{"formula": "a-In-Ga-O (cation ratio In:Ga = 1:5)", "case": "O atom (bonded to 1 In and 2 Ga; 2.40 Å from the defect) at an O vacancy (charge 0; the missing O was bonded to 3 Ga; nearest metals Ga at 1.5 Å, Ga at 1.5 Å, Ga at 3.4 Å, Ga at 3.7 Å and Ga at 3.7 Å)", "xc": "r²SCAN", "remark": "not checked against measurements; a learned potential made the glass; includes a lasting rearrangement of the glass; with the core hole its sign may differ", "ΔEB(O 1s, initial state) with respect to the pristine-film O average [eV]": 0.16, "initial-state O 1s core-level binding energy shift relative to the same atom in the defect-free structure [eV]": 0.21}
{"formula": "a-Ga-Zn-O (cation ratio Ga:Zn = 1:2)", "case": "O atom (bonded to 2 Ga and 1 Zn; 3.15 Å from the defect) at an O vacancy (charge 0; the missing O was bonded to 1 Ga and 2 Zn; nearest metals Zn at 1.3 Å, Ga at 1.6 Å, Zn at 1.7 Å, Zn at 3.4 Å and Ga at 3.5 Å)", "xc": "r²SCAN", "remark": "not checked against measurements; a learned potential made the glass; with the core hole its sign may differ", "ΔEB(O 1s, initial state) with respect to the pristine-film O average [eV]": 0.03, "initial-state O 1s core-level binding energy shift relative to the same atom in the defect-free structure [eV]": 0.07}
{"formula": "a-Ga-Zn-O (cation ratio Ga:Zn = 2:1)", "case": "O atom (bonded to 1 Ga and 2 Zn; 2.53 Å from the defect) at an O vacancy with one H 2.5 Å away (charge -1; as H on metal; the missing O was bonded to 2 Ga and 2 Zn; the metals nearest to the vacant site are Zn at 1.6 Å, Ga at 2.1 Å, Ga at 2.2 Å, Zn at 2.4 Å and Ga at 3.6 Å)", "xc": "r²SCAN", "remark": "not checked against measurements; a learned potential made the glass; metals trap two of the electrons; without the cell's charged background, about 0.2 eV higher per unit of positive charge; with the core hole its sign may differ", "ΔEB(O 1s, initial state) with respect to the pristine-film O average [eV]": -0.69, "initial-state O 1s core-level binding energy shift relative to the same atom in the defect-free structure [eV]": -0.38}
{"formula": "a-In-Zn-O (cation ratio In:Zn = 1:5)", "case": "O atom (bonded to 4 Zn; 3.65 Å from the defect) at interstitial H (charge -1; as H on metal; nearest metals Zn at 1.7 Å, Zn at 1.7 Å, Zn at 1.7 Å, Zn at 3.3 Å and Zn at 3.4 Å)", "xc": "r²SCAN", "remark": "not checked against measurements; a learned potential made the glass; usually not the lowest form at this charge; without the cell's charged background, about 0.2 eV higher per unit of positive charge; with the core hole its sign may differ", "ΔEB(O 1s, initial state) with respect to the pristine-film O average [eV]": 0.12, "initial-state O 1s core-level binding energy shift relative to the same atom in the defect-free structure [eV]": -0.25}